Computed values

DFT-HSE06 gives F on O's site in ZnInGaO4 in R3m (on the 3a site with 1 Ga + 3 Zn neighbours at a mean 1.98 Å) (remark: a further charge may be stable; this method missed its lab check) a maximum stable charge state of 1 e and a lowest stable net charge of 0.00 e.
transition-state theory on HSE06-D3(BJ)//r²SCAN+rVV10 gives the reaction O-H* + Ru(chd)(CO)3 → O-Ru(CO)3(chd·H)* (Ru(chd)(CO)3 = tricarbonyl(1,3-cyclohexadiene)ruthenium) at a full inhibitor layer of acetic acid (bound by AcOH + OH* → C2H3O2* + H2O; 0.7 per nm²) on SiOCH model surface of methylated a-SiO$_{2}$ (2.8 Si-CH$_{3}$/nm², 1.4 OH/nm²) (1.45 nm² cell, gas at 10 Pa) (remark: not checked against measurements; a higher saddle may lie on the way; an unconfirmed saddle; one patch of a glass that a learned potential made; the slab may have a lower form; with estimated vibrations) a log10 of the rate constant from the adsorbed state in s⁻¹ at 250 °C of -16.6.
DFT-r2SCAN gives the O-O pair (interstitial O) in ruthenium in P6$_{3}$/mmc (96-site supercell, 1.95 Å apart, sharing 3 host neighbours, each O beside 4 Ru) a change in relaxation volume upon pair formation of 1.3 Å³, a largest displacement among the host lattice atoms of 0.63 Å, a Bader charge on O of -0.92 e and a shortest O-Ru interatomic distance of 1.79 Å.